Simulation summary

r2SCAN run on amorphous In-Zn-O with In:Zn = 1:2, Zn atom (neighbours O at 1.83, 1.92 and 1.93 Å; nearest metal Zn at 2.78 Å; 2.28 Å from the defect) at an O vacancy (charge +2; the missing O was bonded to 1 In and 3 Zn; nearest metals Zn at 2.3 Å, In at 2.4 Å, Zn at 2.8 Å, Zn at 2.9 Å and Zn at 3.0 Å) (remark: such values missed their lab check; a learned potential made the glass) finished: C_Q(⁶⁷Zn) = 55.2 MHz, asymmetry parameter η of the electric field gradient tensor = 0.41
rev-vdW-DF2 run on CoCp2 adsorbed on Co/Si-terminated CoSi(100) precovered with 10.2 H per nm², 1.56 nm² cell (remark: includes a transfer of charge that depends on the cell, and is probably overstated) finished: longest Co–C bond in the adsorbed species = 2.06 angstrom, C–C bond distance in the adsorbate = 1.43 angstrom
r2SCAN run on RhAl (Pm-3m, #221), iridium diffusion by exchange with a vacancy, on Rh's site, paired with a vacancy of Rh (remark: not checked against measurements; activation energies built on it missed their lab check) finished: activation energy for migration in three dimensions = 4.39 eV, highest saddle-point energy for solute jumps, relative to the most stable solute–vacancy pair = 4.39 eV
transition-state theory on PBEsol with r2SCAN+rVV10's prefactor run on single Sn atom adsorbed on Pt(100) (remark: the same calculation in r2SCAN+rVV10 missed its lab check on barriers; the prefactor is assumed, and may be tenfold off) finished: rate per path of the adatom exchange mechanism with a surface-layer atom at 25 °C = 0.057 s⁻¹, rate per path of the adatom exchange mechanism with a surface-layer atom at 100 °C = 32 s⁻¹, rate per path of the adatom exchange mechanism with a surface-layer atom at 250 °C = 43000 s⁻¹, rate per path of the adatom exchange mechanism with a surface-layer atom at 400 °C = 2.3e+06 s⁻¹
r2SCAN on HSE06 geometries run on B1 MgO, silver dopant on a magnesium site, charge +1, spin 1, about Oh symmetry, nucleus: Mg with 6 O at 2.08 to 2.13 Å, 3.01 Å from the atom with the most spin, mean of 12 alike finished: ∫(ρ↑ − ρ↓) dV over the atom's Voronoi cell = -0.003 electrons
DD-PBE0 run on interstitial O in amorphous InGaZnO4 of low density (5.53 g/cm³), at a site where it rests at charge 0 as a peroxide ion, with O bonded to Zn at 2.00 Å, In at 2.16 Å, and O bonded to Zn at 2.06 Å, Zn at 2.11 Å, In at 2.28 Å, Fermi level at the conduction band minimum, against ½O2 (remark: a learned potential made the glass; not checked against measurements, and a related check on crystals missed; a single hole may be bound too weakly; one site in one model) finished: energy required to form the defect in charge state -1 = -0.19 eV
DD-r2SCAN run on cubic BN, manganese dopant on a boron site, net spin 4 μB at charge 0 and 5 μB at charge -1 (remark: such values missed their lab check) finished: lattice relaxation energy in charge state 0, starting from the relaxed structure of charge state -1 = 0.57 eV, dimensionless Huang–Rhys coupling constant S for the defect relaxing in charge state 0 from its charge -1 geometry = 5.3, effective mode energy in charge state 0, one-dimensional 0/-1 configuration coordinate = 96 meV, lattice relaxation energy in charge state -1, starting from the relaxed structure of charge state 0 = 0.60 eV, dimensionless Huang–Rhys coupling constant S for the defect relaxing in charge state -1 from its charge 0 geometry = 5.5, effective mode energy in charge state -1, one-dimensional 0/-1 configuration coordinate = 99 meV
r2SCAN+rVV10 run on fluorinated monoclinic HfO2(-111), with 18.3 F per nm², Mg atom (bonded to 6 C, and to F of the surface) of intact adsorbed MgCp2, coverage 0.76 per nm² (remark: the surface is metastable, as it has a lower form; partly dissociated, with a bond stretched by over 18%; a bond of the surface opens) finished: min. Mg-C bond distance = 2.28 angstrom, d_max(Mg–C) = 2.31 angstrom, r(Mg_ads–F_surf) = 1.92 angstrom, height above the topmost non-hydrogen atom of the adsorbate-free surface = 1.9 angstrom
r2SCAN run on MgF2 (P42/mnm), rutile-type structure, in shear on (110) along [001], other stresses relaxed finished: E_strain at shear strain γ = 1.4% = 0.4 meV per atom, E_strain at shear strain γ = 3.5% = 2.4 meV per atom, E_strain at shear strain γ = 7% = 9.6 meV per atom, E_strain at shear strain γ = 10.5% = 21.4 meV per atom, E_strain at shear strain γ = 14% = 37.7 meV per atom, E_strain at shear strain γ = 17.5% = 58.1 meV per atom
r2SCAN run on IrSi (Pnma, #62), indium interstitial migration, axes b < a < c finished: Q_Bader(In), lowest-energy state = 0.88 e, local magnetic moment on In in the most stable configuration = 0 Bohr magnetons, defect-induced volume change upon relaxation, lowest-energy state = 27.0 Å3, shortest In-Si distance in the lowest-energy state = 2.64 angstrom, shortest In-Ir distance in the lowest-energy state = 2.65 angstrom
B3LYP-D4/C-PCM run on the intermediate in the aqueous oxidation of the Si-Si bond of SiH(OH)-Si on an edge of a ten-atom cage cut from silicon and capped with H, as on a (100) face (a cluster model of silicon) by H2O2 with NH3, 3 further explicit waters, etchant at 1 mol/L, its parts already together, multistep oxidation; at this point: adduct finished: length of the Si–Si bond to the leaving group = 2.384 angstrom
r2SCAN with a full core hole run on amorphous Ga-Zn-O with Ga:Zn = 2:1, O atom (neighbours Ga at 1.82 Å (which has 4 O), Ga at 1.94 Å (4 O), Ga at 1.95 Å (4 O); 1.69 Å from the defect) at an O vacancy (charge +2; the missing O was bonded to 2 Ga and 1 Zn; nearest metals Ga at 1.9 Å, Ga at 2.1 Å, Zn at 2.5 Å, Ga at 3.4 Å and Ga at 3.5 Å) (remark: such values missed their lab check; a learned potential made the glass) finished: shift in the O K-edge absorption threshold with respect to the same atom without the defect = 0.66 eV, shift in the center of gravity of the O K-edge absorption relative to the same atom without the defect = -0.68 eV
harmonic transition-state theory on r2SCAN+rVV10//rev-vdW-DF2 run on dissociation of adsorbed cyclo[CH2CH2CHCHCH] into adsorbed cyclopentadiene and H on the Si-terminated (110) surface of Mo5Si3 (remark: the same calculation in rev-vdW-DF2 missed its lab check on barriers) finished: log10(kf/s⁻¹) at 200 °C = 8.4, log10(kf/s⁻¹) at 300 °C = 9.1, log10(kf/s⁻¹) at 400 °C = 9.7, log10 of the reverse rate constant in s⁻¹ at 300 °C, per site at unit coverages = 5.0
r2SCAN run on amorphous In-Ga-Zn oxide (In:Ga:Zn = 1:2:1), O atom (bonded to 1 In and 2 Ga; to 1 In, 2 Ga and 1 Zn without the defect; 2.66 Å from the defect) at an O vacancy holding one H (charge +1; as H on metal; the missing O was bonded to 2 In, 1 Ga and 1 Zn; nearest metals Zn at 2.0 Å, In at 2.2 Å, In at 2.3 Å, Ga at 2.5 Å and In at 3.3 Å) (remark: not checked against measurements; a learned potential made the glass; without the cell's charged background, about 0.2 eV higher per unit of positive charge; with the core hole its sign may differ) finished: initial-state chemical shift of the O 1s binding energy from its mean in the defect-free film = 0.81 eV, change in the atom's initial-state O 1s binding energy on introducing the defect = 0.20 eV
binary-encounter-Bethe (BEB) theory on G0W0 levels//ωB97X-D3(BJ) run on gaseous RhF2(OH), name: difluoro(hydroxo)rhodium (remark: not checked against measurements) finished: total electron-impact ionization cross section at 100 eV = 9.69 Å², total electron-impact ionization cross section at 200 eV = 8.61 Å², total electron-impact ionization cross section at 500 eV = 5.56 Å², total electron-impact ionization cross section at 1000 eV = 3.51 Å²
HISS run on O-vacancy defect in an a-Sn-Zn-O film composition of Sn:Zn = 1:1 (atomic), 24 sampled sites that can trap electrons, Fermi level at the conduction band minimum (remark: a learned potential made the glass; not checked against measurements) finished: proportion of sites with equilibrium charge state 0 = 88 %, proportion of sites with equilibrium charge state +2 = 12 %